[LC-ωPBE-D3(BJ)/SMD//B3LYP-D4 with no outer waters] aqueous conversion of [Ni(OH)3(H2O)3]⁻ (distorted octahedral, triplet) to [Ni(OH)3(H2O)]⁻ (tetrahedral, triplet), equation balanced using liquid H2O (remark: not checked against measurements): change in standard Gibbs free energy at 25 °C = -22.5 kJ mol⁻¹
[r²SCAN+rVV10 with HSE06 band edges] ordered InAs0.25P0.75 (#215), Zn_i center, ordered structure, atoms exchanged with the bulk elements (remark: a lower state may be missing; not checked against measurements): formation energy ΔE_f with the Fermi level at the center of the bandgap = 1.14 eV, q minimizing the formation energy E_f(q) at E_F = E_g/2 above the VBM = 2 e
[rev-vdW-DF2] BN adsorbed on Ni/Si-terminated NiSi(111): Bader net charge Q_ads = -1.82 e, adsorption-induced work function change at a coverage of one adsorbate per 1.16 nm² = 0.04 eV, ω_max of the adsorbate (harmonic) = 1192 cm-1
[RPBE//r²SCAN+rVV10] β-Si3N4(0001) with 6.0 NH2 and 6.0 NH per nm², reaction N-H* + SiMe3(NC4H8) → N-SiMe3* + pyrrolidine (first ligand exchange), 1.50 nm² cell (remark: not checked against measurements): binding energy before reaction (negative if bound) = 0.37 eV, E_rxn (separated products vs. separated reactants) = 0.19 eV, product-complex energy relative to the separated reactants (products adsorbed, not yet desorbed) = 0.45 eV, product desorption energy = -0.26 eV
[r²SCAN on r²SCAN+rVV10 geometries] freestanding (111)-oriented ZrO2 thin film 5 cation layers thick, cut from the ferroelectric orthorhombic Pca2_1 phase, polar axis [001], H2O-covered surfaces (2 H2O/46 Å² each) (remark: not checked against measurements): parent-crystal ΔE vs. bulk monoclinic (P21/c) = 50.0 meV per cation
[ωB97M-V/C-PCM//B3LYP-D4] the aqueous oxidation of the Ge-Ge bond of GeF3-GeH3 (a cluster model of germanium) by HO2⁻, 3 further explicit waters, etchant at 1 mol/L, multistep oxidation (remark: this method missed its lab check; the vibrations don't confirm a saddle): Gibbs energy of the fifth transition state relative to the separated reactants (Ge-O forms and Ge-O breaks, 25 °C) = 8.7 kJ/mol
[PBEsol] otherwise hydrogen-terminated Si(110) surface, band of the wag of SiH2 bonded to Cl and Si (one mode per cell) at the reacting site after the step SiH2Cl2(g) → SiH2Cl* + Cl* (at two bonded surface atoms (bare Si and bare Si)), simulation cell of 1.3 nm² (remark: not checked against measurements; the product may have lower forms): IR band intensity per simulation cell (electric field along the surface normal) = 86 km/mol
[r2SCAN] amorphous InGaZnO4 (a-InGaZnO4), 13 O atoms (those within 4 Å of the defect) at an O vacancy holding one H (charge -1; as H on metal; the missing O was bonded to 3 In and 1 Zn; nearest metals Zn at 1.7 Å, In at 2.0 Å, In at 2.3 Å, In at 2.3 Å and Zn at 3.0 Å) (remark: not checked against measurements; a learned potential made the glass; it may ionize in a larger cell; metals trap two of the electrons, and in HSE06 such forms are almost never as stable as charge +1; without the cell's charged background, about 0.2 eV higher per unit of positive charge): site-averaged initial-state O 1s CLBE shift relative to the same sites without the defect = -0.05 eV
[HSE06 on r²SCAN geometries] Al_i in a-SiCN:H ([H] = 39 at.%), lowest-energy site per supercell, averaged over supercells (remark: not checked against measurements; the glass is a bond-switching model; charge or spin leaves the guest in some cells): E(+/0) - E_VBM = 3.02 eV
[vdW-DF2] SiH(NMe2)3 adsorbed on bare Co(0001), 1.19 intact molecules per nm² (remark: the same calculation in r2SCAN+rVV10 missed its lab check; at best metastable, as a reacted form is lower in r2SCAN+rVV10): adsorbate binding energy E_b (more negative = stronger binding) = -0.82 eV
[transition-state theory on r²SCAN+rVV10] clean (0001) surface of ruthenium, reaction Ru(C6H6)(chd) → C12H13Ru* + H* (by C-H scission; Ru(C6H6)(chd) = (benzene)(1,3-cyclohexadiene)ruthenium) at a full inhibitor layer of butanethiol (bound by BuSH → C4H9S* + ½ H2; 5.7 per nm²), less one molecule per cell,, surface cell area 1.57 nm², p = 10 Pa (remark: not checked against measurements; an unconfirmed saddle; assumes that the H is carried off; with estimated vibrations): log10 of the site-normalized net reaction rate in s⁻¹ at 150 °C, with competing channels neglected = -8.6, log10 of the site-normalized net reaction rate in s⁻¹ at 250 °C, with competing channels neglected = -7.2, log10 of the site-normalized net reaction rate in s⁻¹ at 350 °C, with competing channels neglected = -6.2
[optB88-vdW//PBE0-D3(BJ)] gas-phase reaction SiI3OCH(CH2N(CH3)2)(CH3) → SiI3OCH(CH2NCH3)(CH3) + CH3 (remark: not checked against measurements; a species has a lower, rearranged form): Δ_rH(298 K) = 274.9 kJ mol⁻¹
[r2SCAN] amorphous In-Zn-O with In:Zn = 1:3, Zn atom (bonded to 4 O; 2.49 Å from the defect) at interstitial H (charge +1; as a hydroxyl; nearest metals Zn at 2.5 Å, Zn at 2.5 Å, Zn at 2.5 Å, Zn at 2.6 Å and Zn at 2.7 Å) (remark: not checked against measurements; a learned potential made the glass; without the cell's charged background, about 0.2 eV higher per unit of positive charge; with the core hole its sign may differ): initial-state contribution to the Zn 1s binding energy shift from the average over Zn atoms in the defect-free film = 0.37 eV, Zn 1s BE shift (initial state only, same atom, defective minus pristine) = 0.07 eV
[ωB97M-V//ωB97X-D3(BJ)] gas-phase dissociation PCl2(NHtBu)⁻ (in loosely held pieces) → PCl(NHtBu) + Cl⁻ (remark: not checked against measurements): reaction energy for dissociation at 0 K = 0.99 eV
[optB88-vdW on rev-vdW-DF2 geometries] pristine (110) facet of Ta, ordered monolayer of the phosphonic acid C8H19O3P (R-PO(OH)2 → RPO3H* + ½ H2, R = octyl), 4.35 molecules/nm², 1 per cell (remark: not checked against measurements): ΔE_rxn per molecule (vs uncoated surface + gas, negative if favourable) = -4.07 eV
[r²SCAN-D4//ωB97X-D3(BJ)] gaseous IrF2, name: iridium difluoride (remark: not checked against measurements; includes a large, rough spin-orbit shift): VEA = 2.75 eV, vertical detachment energy of the anion = 2.57 eV
[r²SCAN-D4//ωB97X-D3(BJ)] ionizing electron–IrCl(CO) collision in the gas phase that yields the IrCl cation, a neutral CO fragment and 2 free electrons (remark: not checked against measurements): thermodynamic energy threshold E_thr at 0 K = 12.00 eV
[r2SCAN] SiO2 (#152), alpha-quartz form, [0001] tensile test, cell otherwise relaxed: relative change in volume ΔV/V_0 under 13.8% tensile strain = 10.0 %, relative change in volume ΔV/V_0 under 15% tensile strain = 10.1 %, relative change in volume ΔV/V_0 under 17.5% tensile strain = 10.3 %, relative change in volume ΔV/V_0 under 20% tensile strain = 10.4 %, relative change in volume ΔV/V_0 under 22.5% tensile strain = 10.6 %, relative change in volume ΔV/V_0 under 25% tensile strain = 10.9 %
[r2SCAN] amorphous Ga-Zn-O with Ga:Zn = 1:5, Zn atom (with a share of the trapped electrons; neighbours O at 2.02, 2.03 and 2.10 Å; nearest metal Ga at 2.52 Å; 1.68 Å from the defect) at an O vacancy (charge 0; the missing O was bonded to 1 Ga and 2 Zn; nearest metals Ga at 1.6 Å, Zn at 1.7 Å, Zn at 2.4 Å, Zn at 2.8 Å and Zn at 2.8 Å) (remark: a learned potential made the glass): Δn_s in the atomic sphere relative to the same atom without the defect = 0.05
[r²SCAN + T-matrix and Boltzmann transport] zinc-blende BP (#216), W_B center, q = -1, defect density 1×10²⁰ cm⁻³, RTA at 300 K, without phonon-carrier scattering (remark: this method missed its lab check on dopants that give free carriers): frequency below which phonons carry 50% of the heat = 6.4 THz, phonon MFP at 50% thermal conductivity accumulation = 68 nm
[HSE06] ZnTe (#216), In_Zn center (remark: spin-orbit coupling matters here, and is left out; this method missed its lab check): E(+/-) - E_VBM = 1.96 eV, E_CBM - E(+/-) = 0.37 eV
[PBEsol on rescaled r²SCAN geometries] CoSi2 (#225), substrate-free layer, 0.75 nm thick, parallel to the (110) plane, 4 atomic layers thick, top surface covered by an ordered oxygen overlayer at 5 atoms nm⁻², T = 300 K, current ∥ [1-10] (remark: not checked against measurements): ballistic conductance per width G/W at -0.2 eV relative to the Fermi level = 6.84 G₀/nm, ballistic conductance per width G/W at -0.1 eV relative to the Fermi level = 6.34 G₀/nm, ballistic conductance per width G/W at +0.1 eV relative to the Fermi level = 6.36 G₀/nm, ballistic conductance per width G/W at +0.2 eV relative to the Fermi level = 6.53 G₀/nm
[RPBE ΔSCF on r²SCAN+rVV10 geometries] clean (110) surface of RuAl, surface Ru atom (bonded to 6 Al and 4 Ru, and to S of the adsorbate; 0.1 Å above the adsorbate-free surface's top heavy atom) beside reacted BuSH (split into C4H9S (on Ru) and H (on Ru)), surface coverage 1.00 nm⁻² (remark: its lab check passed, but had no case like this; its calibration, in a metal, may not carry over; other products may be lower): BE(Ru 3d5/2) relative to the Fermi edge with single-line experimental calibration = 279.00 eV
[r2SCAN] TiN (#225), constant hydrostatic P = 4 GPa, tension ∥ [111], other σ_ij relaxed, σ and ε referenced to the state under P alone (remark: past the first instability in r2SCAN): deformation enthalpy at 32.5% elongation = 1116.8 meV/atom, deformation enthalpy at 35% elongation = 1265.4 meV/atom, deformation enthalpy at 37.5% elongation = 1417.9 meV/atom, deformation enthalpy at 40% elongation = 1573.2 meV/atom, deformation enthalpy at 42.5% elongation = 1729.8 meV/atom, deformation enthalpy at 45% elongation = 1885.8 meV/atom
[scalar-relativistic PBE0] single gas-phase pair of neutral C and Bi atoms, state: lowest found, energy reference: free atoms (remark: not checked against measurements; lacks spin-orbit coupling, which matters here): pair interaction energy at an interatomic distance of 1.4 Å = 7.537 eV, pair interaction energy at an interatomic distance of 1.5 Å = 2.896 eV, pair interaction energy at an interatomic distance of 1.6 Å = 0.021 eV, pair interaction energy at an interatomic distance of 1.8 Å = -2.514 eV, pair interaction energy at an interatomic distance of 2 Å = -2.894 eV
[HSE06 + transition-state theory with a kT/h prefactor] a Si dangling bond (backed by two Ge and one O) near the interface of HfO2/SiO2 on Si0.75Ge0.25(001) strained to Si, 0.4 Å into the Si0.75Ge0.25 from interface 4, the lower (001) face of Si0.75Ge0.25 against SiO2, total charge 0, reaction: Si-H → bare Si + H in a nearby bond (remark: one path at one site in one model; the bonds that change differ from those named; this method missed its lab check): log10 of the ZPE-corrected forward rate constant in s⁻¹ at 125 °C = -22.8, log10 of the ZPE-corrected forward rate constant in s⁻¹ at 400 °C = -8.0, decadic logarithm of the ZPVE-corrected rate constant of the reverse reaction in s⁻¹ at 125 °C = -1.4, decadic logarithm of the ZPVE-corrected rate constant of the reverse reaction in s⁻¹ at 400 °C = 4.7
[B3LYP-D4/C-PCM] the first intermediate in the aqueous oxidation of the In-P bond of In(OH)2(H2O)-PH2 (a cluster model of InP) by H2O2, 3 further explicit waters, etchant at 1 mol/L, multistep oxidation; at this point: with the bond whole and no new group other than water on the metal after the oxidant has split: In(central)–P(leaving) bond length = 2.582 angstrom
[ωB97M-V//ωB97X-D3(BJ)] the gas-phase dissociation Si(CH2SiMe3)Cl3⁻ → SiCl3 + CH2SiMe3⁻ (remark: not checked against measurements): reaction energy for dissociation at 0 K = 3.56 eV
[r2SCAN] 4H-SiC (P63mc), P on Si's site next to interstitial H, 4H polytype, charge 0, Cs symmetry, local vibrational mode: the 3rd highest of 5: fractional contribution of the defect's hydrogen atom to the kinetic energy of the mode = 0.95, kinetic energy distribution (KED) fraction for one carbon atom 1.84 Å from the defect's phosphorus = 0.02, tilt of the defect H atom's oscillation direction away from the c-axis = 21 °
[PBEsol] Al5Mo (#167), V_Al–V_Mo complex (remark: the same calculation in r2SCAN missed its lab check on diffusion in compounds; a lower path may exist): activation energy for migration within the ab plane = 3.56 eV, basal-plane diffusion activation energy Q, E_f + E_m, stoichiometric composition at 300 °C = 5.62 eV
[RPBE] Zr segregant at the Al-terminated Mo(110)/α-Al2O3(0001) coincidence interface, one solute per 0.77 nm² of interface, lattice-matched at 11:4 surface cells with a 7.1° twist, mismatch strain of 2.4% and -3.9% taken up by Al2O3 (remark: the same calculation in r2SCAN missed its lab check; an idealized interface, with no sites tried inside the Al2O3; the cell's two interfaces act on each other across the thin layer): effect of solute on work of separation, per solute atom, Rice-Wang (positive = cohesion-enhancing, negative = embrittling), Mo-side fracture surface carrying the solute = 0.94 eV
[r2SCAN] amorphous mixed oxide of indium, gallium and zinc in the atomic proportions 5:1:3, O atom (bonded to 4 In; to 3 In without the defect; 3.73 Å from the defect) at an O vacancy holding one H (charge -1; as H on metal; the missing O was bonded to 3 In and 1 Zn; nearest metals In at 1.9 Å, Zn at 2.3 Å, In at 2.3 Å, In at 2.5 Å and In at 3.7 Å) (remark: not checked against measurements; a learned potential made the glass; it may ionize in a larger cell; metals trap two of the electrons, and in HSE06 such forms are almost never as stable as charge +1; without the cell's charged background, about 0.2 eV higher per unit of positive charge; with the core hole its sign may differ): initial-state contribution to the O 1s binding energy shift from the average over O atoms in the defect-free film = -0.39 eV, O 1s BE shift (initial state only, same atom, defective minus pristine) = 0.46 eV